Computed values

BaCaCo₂Fe₂O₇ in P1 by r²SCAN+U -> largest sphere-integrated spin magnetisation 3.70 μ_B